Simulation summary

compound	symmetry	system	method	magnetic moment on the Ta atom [Bohr magnetons]	Ω_rel [Å3]	shortest tantalum-nitrogen distance [Å]
N1 Ti2	#136	added Ta atom, having taken the site of one Ti, which it pushed off	r2SCAN	0	13.7	2.08